[r2SCAN+rVV10] polar o-phase of ZrO₂ (Pca2₁), film orientation (111), +3% biaxial strain, lowest unconstrained path located for switching 32 formula units (remark: not checked against measurements): polarization switching barrier = 11.1 meV per formula unit
[r2SCAN on HSE06 geometries] ZnGaInO₄ (#10), N incorporated on the O sublattice (N_O), Ga and Zn ordered in rows, charge +1, spin 1, on the O site with 2 Ga and 2 Zn at a mean 1.99 Å, about Cs symmetry, nucleus: Zn with 3 O at 1.95 to 1.97 Å and 1 N at 2.04 Å, 2.04 Å from the atom with the most spin, mean of 2 alike (remark: this charge is never the stable one; the isotropic part lacks core polarization): ⁶⁷Zn isotropic hyperfine interaction A_iso = -20.0 MHz, b(⁶⁷Zn) (hyperfine convention A∥ = a + 2b) = 3.95 MHz
[ωB97M-V//ωB97X-D3(BJ)] gaseous HfCl3(OH), name: trichloro(hydroxo)hafnium: Cl 3p AO contribution to the ionized MO (vertical ionization) = 100 %, √⟨r²⟩ of the orbital emptied upon vertical ionization = 2.4 Å
[PBE0-D3(BJ)//ωB97X-D3(BJ)] TiCl₃⁺ + NCO + 2e⁻ channel in electron ionization of gas-phase TiCl₃(NCO) (remark: not checked against measurements): thermodynamic threshold energy at 0 K = 12.95 eV
[HSE06 at r2SCAN's lattice] alpha-quartz SiO₂ (#154), S–H complex (S_O–Hᵢ), charge +1, C1 symmetry, local vibrational mode: the highest of 2, mainly a stretch of S-H (remark: rough, as the stretch pulls hard on its neighbours): wave number within the harmonic approximation = 2478 1/cm
[HSE06 hybrid DFT] C-type Y₂O₃, vacancy–vacancy complex (V_O–V_Y), charge-state-specific ground-state geometry (remark: not checked against measurements): lowest principal elastic dipole moment at charge -3 and EF = Ev (positive sign: defect expands the lattice) = 8.8 eV, intermediate principal value of the elastic dipole tensor (positive = expansive) for charge state -3, Fermi level at the VBM = 9.5 eV, maximum eigenvalue of the elastic dipole tensor Pij for q = -3 and EF = E_VBM (positive = expansive) = 21.1 eV
[HSE06 ΔSCF on r2SCAN+rVV10 geometries] hydroxylated α-Al₂O₃(0001) termination with 15.3 μ-OH/nm², Br atom (bonded to Sn; accepting an H bond from O; one of 4 alike) of intact adsorbed SnBr4, adsorption density 0.73 nm⁻² (remark: its lab check passed, but had no case like this; a bond of the surface opens; less sure, as electrons probably drifted into a level that the hole pulls down): Br 3d5/2 core ionization energy (relative to the vacuum level of the surface with no adsorbate, calibrated using one experimental peak) = 73.61 eV
[r2SCAN + transition-state theory with r2SCAN vibrations] HfAl (Cmcm), 0.2 at.% excess Al (remark: this method missed its lab check on diffusion in compounds; a lower path may exist): Ea(Al, ∥ c, 300 °C) for net transport, non-tracer = 3.99 eV, log₁₀(Dc / cm² s⁻¹) for net Al transport at 100 °C (non-tracer) = -53.4, log₁₀(Dc / cm² s⁻¹) for net Al transport at 300 °C (non-tracer) = -34.6, log₁₀(Dc / cm² s⁻¹) for net Al transport at 400 °C (non-tracer) = -29.4, D0 of Al for net transport (not tracer), ∥ c = 3 cm²/s, activation volume for net-transport (non-tracer) diffusion of Al along the c axis = 0.75 atomic volumes
[DFT (PBEsol)] layered hexagonal (held flat) GaN with Y on 8.33% of the cation sites, clamped to the wurtzite phase's (0001) plane at 0% biaxial strain, one quasi-random Ga44Y4N48 cell (remark: not checked against measurements): a-axis length = 3.236 Å, c-axis length = 5.122 Å
[LC-ωPBE-D3(BJ)/SMD//B3LYP-D4] Ge–H bond cleavage in the germanium cluster model Ge(GeH₃)₂F-H by OH⁻ in aqueous solution, explicit solvation by 3 further H2O, 1 mol dm⁻³ etchant, by an associative mechanism (remark: this method missed its lab check): Gibbs free energy of association of the separated reactants into the reactant complex at 25 °C = 36.3 kJ/mol, Gibbs activation energy ΔG‡ of TS1 measured from the separate reactants (2 H transfers with formation of the Ge-O bond, 25 °C) = 39.9 kJ/mol, ΔG of the first intermediate (adduct) vs. separated reactants at 25 °C = -0.4 kJ/mol, G(INT2) − G(separated reactants) at 25 °C (bond broken, new group on the center) = 94.7 kJ/mol, G_rel of the 3rd TS (H transfer, T = 25 °C, zero at separated reactants) = 97.1 kJ/mol, ΔGPC relative to isolated reactants (T = 25 °C) = -19.8 kJ/mol
[DLPNO-CCSD(T)/CBS//B3LYP-D4 plus ωB97M-V/SMD solvation] Si–Cl bond scission by OH⁻(aq) in the Si(SiH₃)₃–Cl cluster representing a halogen-etched Si surface, direct mechanism with no adduct intermediate, 3 additional explicit waters, etchant concentration 1 mol/L (remark: this method missed its lab check; in ωB97M-V/SMD it lies below a neighboring minimum, so is no barrier from that side): G_rel of the TS (Si–O formation + Si–Cl scission + 2 H transfers, 25 °C, zero at isolated reactants) = 44.1 kJ/mol
[HSE06 hybrid DFT] vacant O site in amorphous Ga–Zn oxide (Ga:Zn = 1:5), average over 7 sites, each O site surrounded by 1 Ga + 3 Zn (remark: a learned potential made the glass; probably too shallow; leaves out levels buried in the valence band): filled Kohn-Sham defect level relative to the conduction band minimum, charge 0 = -1.56 eV